[r2SCAN meta-GGA] Gd2Pt4ZnSi3 (P-4m2): ρλ along the worst axis = 32.9 ×10⁻¹⁶ Ω m²
[r2SCAN meta-GGA] La2CuIn (P4/mmm): ρλ along the worst axis = 17.1 ×10⁻¹⁶ Ω m², spin polarization of the current = -16 %
[r2SCAN meta-GGA] Y2Ga2Sn (P4/mbm): ρλ along the worst axis = 32.1 ×10⁻¹⁶ Ω m²
[r2SCAN meta-GGA] Y3Ge3Si2 (P-62m): ρλ along the worst axis = 21.2 ×10⁻¹⁶ Ω m²
[r2SCAN meta-GGA] La5MgCu4 (P4/mmm): ρλ along the worst axis = 19.4 ×10⁻¹⁶ Ω m²
[r2SCAN meta-GGA] Y2Cu3AuAl4 (P-4m2): ρλ along the worst axis = 16.1 ×10⁻¹⁶ Ω m²
[r2SCAN meta-GGA] Sr5Ge2Si (I4/mcm): ρλ along the worst axis = 541 ×10⁻¹⁶ Ω m²
[r2SCAN meta-GGA] Nb3Ga2 (P4/mbm): ρλ along the worst axis = 25.4 ×10⁻¹⁶ Ω m²
[r2SCAN meta-GGA] Cr3CoP4 (Pm): ρλ along the worst axis = 38.0 ×10⁻¹⁶ Ω m², spin polarization of the current = 59 %
[r2SCAN meta-GGA] Ca3PtGa3Si2 (P-62m): ρλ along the worst axis = 32.8 ×10⁻¹⁶ Ω m²
[r2SCAN+rVV10] La4SiTe3 (I4/mmm): ρλ along the worst axis = 30.5 ×10⁻¹⁶ Ω m²
[r2SCAN meta-GGA] BaZn3 (Pmmn): ρλ along the worst axis = 51.2 ×10⁻¹⁶ Ω m²
[r2SCAN meta-GGA] SrYPd4In2 (P-6m2): ρλ along the worst axis = 27.3 ×10⁻¹⁶ Ω m²
[r2SCAN meta-GGA] Sr2Pd3Ga4Al (P-4m2): ρλ along the worst axis = 29.3 ×10⁻¹⁶ Ω m²
[r2SCAN meta-GGA] PdAg2Zn5 (I4/mmm): ρλ along the worst axis = 10.5 ×10⁻¹⁶ Ω m²
[r2SCAN meta-GGA] LaIrZn2 (R3m): ρλ along the worst axis = 20.7 ×10⁻¹⁶ Ω m²
[r2SCAN meta-GGA] Mg4NiCu (P6_222): ρλ along the worst axis = 17.3 ×10⁻¹⁶ Ω m²
[r2SCAN meta-GGA] YCu2Si2 (I4/mmm): ρλ along the worst axis = 17.0 ×10⁻¹⁶ Ω m²
[r2SCAN meta-GGA] ScPd3Ga2 (P-3m1): ρλ along the worst axis = 16.4 ×10⁻¹⁶ Ω m²
[r2SCAN+rVV10] La2LuSe3 (P-3m1): ρλ along the worst axis = 15.1 ×10⁻¹⁶ Ω m²
[r2SCAN meta-GGA] Sr5Al5Sn (P-6m2): ρλ along the worst axis = 41.2 ×10⁻¹⁶ Ω m²
[r2SCAN meta-GGA] CaV2Ru3 (P4/mmm): ρλ along the worst axis = 20.7 ×10⁻¹⁶ Ω m²
[r2SCAN meta-GGA] Ca8Ag2Al (C2/m): ρλ along the worst axis = 36.0 ×10⁻¹⁶ Ω m²
[r2SCAN meta-GGA] Ni3Pd2Ga8 (Cmmm): ρλ along the worst axis = 13.1 ×10⁻¹⁶ Ω m²
[r2SCAN meta-GGA] Ca3Au3Ga (C2/m): ρλ along the worst axis = 38.9 ×10⁻¹⁶ Ω m²
[r2SCAN meta-GGA] Sr2Zn4Ga (P2_1/m): ρλ along the worst axis = 23.9 ×10⁻¹⁶ Ω m²
[r2SCAN meta-GGA] Sr2Pd4InSi3 (P-4m2): ρλ along the worst axis = 24.7 ×10⁻¹⁶ Ω m²
[r2SCAN meta-GGA] La2CoPd3As4 (P-4m2): ρλ along the worst axis = 94.3 ×10⁻¹⁶ Ω m²
[r2SCAN meta-GGA] Zr3Al4C6 (R-3m): ρλ along the worst axis = 253 ×10⁻¹⁶ Ω m²
[r2SCAN meta-GGA] Au6Zn (P4/mmm): ρλ along the worst axis = 15.0 ×10⁻¹⁶ Ω m²
[r2SCAN meta-GGA] VCr3Al2 (P4mm): ρλ along the worst axis = 78.9 ×10⁻¹⁶ Ω m², spin polarization of the current = -5 %
[r2SCAN meta-GGA] Au2InSn2 (P2_1/m): ρλ along the worst axis = 17.1 ×10⁻¹⁶ Ω m²